First-principles data

Formula  Space group  Case  Theory  Remark  Result
Mg2HgSe3  Cc  (010) surface, ending in MgHgSe2 over Mg2Se2, from the bulk band edges  HSE06  -  electron affinity 4.44 eV
cubic La$_{3}$Cu$_{3}$Bi$_{4}$  I$\bar{4}$3d  antisite Cu on the La sublattice ($\mathrm{Cu_{La}}$)  r2SCAN+rVV10 with HSE06 band edges  further charges may be stable  transition level above valence band (0/-1) 0.01 eV; transition level below conduction band (0/-1) 0.52 eV; transition level above valence band (-1/-2) 0.06 eV; transition level below conduction band (-1/-2) 0.48 eV
tetragonal ZnSnBi$_{2}$(0 0 1)  I$\bar{4}$2d  terminated by Zn (out of ZnSn) over 2 Bi  r2SCAN+rVV10  -  work function 4.77 eV
monoclinic HfZrO$_{4}$  Pc  Y–F complex ($\mathrm{Y_{Zr}}$–$\mathrm{F_{O}}$), ordered alloy  HSE06  -  transition level above valence band (+1/0) 0.47 eV; transition level below conduction band (+1/0) 5.11 eV; transition level above valence band (0/-2) 5.43 eV; transition level below conduction band (0/-2) 0.15 eV